First-principles data

## Bi$_{2}$RhCoZr$_{2}$ (space group No. 6)
r²SCAN results
Bader partial charge averaged over Zr sites: 1.54 e
Bader partial charge averaged over Co sites: -0.91 e
Bader partial charge averaged over Rh sites: -1.31 e
Bader partial charge averaged over Bi sites: -0.43 e